{"compound": "Cs₂TiP₄O₁₃", "space_group": "#2", "method": "r²SCAN", "occupation n_2p per O atom": 5.0, "oxygen 2p band centre (filled states only, valence band top at zero) [eV]": -2.80}
{"compound": "Rb₂K₅O₂I₃", "space_group": "#139", "method": "r²SCAN+rVV10", "occupation n_4p per Rb atom": 6.0, "rubidium 4p band centre (filled states only, valence band top at zero) [eV]": -11.78, "occupation n_3p per K atom": 6.0, "potassium 3p band centre (filled states only, valence band top at zero) [eV]": -13.98, "occupation n_2p per O atom": 5.4, "oxygen 2p band centre (filled states only, valence band top at zero) [eV]": -0.41}
{"compound": "K₂TbYTe₄", "space_group": "#10", "method": "r²SCAN+rVV10", "occupation n_5p per Te atom": 4.8, "tellurium 5p band centre (filled states only, valence band top at zero) [eV]": -1.72}
{"compound": "InN", "method": "r²SCAN", "occupation n_5s per In atom": 0.8, "indium 5s band centre (filled states only, valence band top at zero) [eV]": -5.61, "occupation n_5p per In atom": 1.0, "indium 5p band centre (filled states only, valence band top at zero) [eV]": -3.33, "occupation n_2p per N atom": 4.2, "nitrogen 2p band centre (filled states only, valence band top at zero) [eV]": -2.29}
{"compound": "PtAu₇Zn₄", "space_group": "#2", "method": "r²SCAN", "occupation n_5d per Pt atom": 9.3, "mean energy of the filled platinum 5d states measured from the Fermi level [eV]": -3.28, "occupation n_5d per Au atom": 9.8, "mean energy of the filled gold 5d states measured from the Fermi level [eV]": -4.61, "occupation n_3d per Zn atom": 10, "mean energy of the filled zinc 3d states measured from the Fermi level [eV]": -7.67}
{"compound": "ZrAgAl₂", "space_group": "#123", "method": "r²SCAN", "occupation n_4d per Zr atom": 3.4, "mean energy of the filled zirconium 4d states measured from the Fermi level [eV]": -1.95, "occupation n_4d per Ag atom": 9.7, "mean energy of the filled silver 4d states measured from the Fermi level [eV]": -5.36, "occupation n_3p per Al atom": 2.2, "mean energy of the filled aluminum 3p states measured from the Fermi level [eV]": -3.10}
{"compound": "La₃Mg₂Bi₆", "space_group": "#12", "method": "r²SCAN+rVV10", "occupation n_5d per La atom": 2.0, "occupation n_4f per La atom": 0.2, "mean energy of the filled lanthanum 4f states measured from the Fermi level [eV]": -1.54, "occupation n_6s per Bi atom": 1.7, "mean energy of the filled bismuth 6s states measured from the Fermi level [eV]": -10.90, "occupation n_6p per Bi atom": 3.7}
{"compound": "Sc4Mn2Cu3C3", "space_group": "C2/c", "method": "r²SCAN", "occupation n_3d per Sc atom": 1.8, "mean energy of the filled scandium 3d states measured from the Fermi level [eV]": -2.28, "occupation n_3d per Mn atom": 5.6, "mean energy of the filled manganese 3d states measured from the Fermi level [eV]": -2.72, "occupation n_3d per Cu atom": 9.8, "mean energy of the filled copper 3d states measured from the Fermi level [eV]": -3.02}
{"compound": "(ClF₂)(AsF₆)", "space_group": "#15", "method": "r²SCAN+rVV10", "occupation n_4s per As atom": 0.6, "arsenic 4s band centre (filled states only, valence band top at zero) [eV]": -8.74, "occupation n_4p per As atom": 0.9, "arsenic 4p band centre (filled states only, valence band top at zero) [eV]": -4.80, "occupation n_3p per Cl atom": 3.4, "chlorine 3p band centre (filled states only, valence band top at zero) [eV]": -4.48}
{"compound": "LuRh₃B₂", "space_group": "#191", "method": "r²SCAN", "occupation n_5d per Lu atom": 2.0, "mean energy of the filled lutetium 5d states measured from the Fermi level [eV]": -3.09, "occupation n_4f per Lu atom": 14, "mean energy of the filled lutetium 4f states measured from the Fermi level [eV]": -5.00, "occupation n_4d per Rh atom": 8.2, "mean energy of the filled rhodium 4d states measured from the Fermi level [eV]": -3.38}
{"compound": "Hf4C2SbP", "space_group": "P-6m2", "method": "r²SCAN", "occupation n_5d per Hf atom": 3.0, "occupation n_2p per C atom": 3.4, "mean energy of the filled carbon 2p states measured from the Fermi level [eV]": -3.59, "occupation n_5s per Sb atom": 1.5, "mean energy of the filled antimony 5s states measured from the Fermi level [eV]": -10.17, "occupation n_5p per Sb atom": 3.5}
{"compound": "Ba₂GaAlTe₅", "space_group": "#36", "method": "r²SCAN+rVV10", "occupation n_5p per Ba atom": 6.0, "barium 5p band centre (filled states only, valence band top at zero) [eV]": -13.13, "occupation n_4s per Ga atom": 1.2, "gallium 4s band centre (filled states only, valence band top at zero) [eV]": -6.82, "occupation n_4p per Ga atom": 1.9, "occupation n_3p per Al atom": 1.8}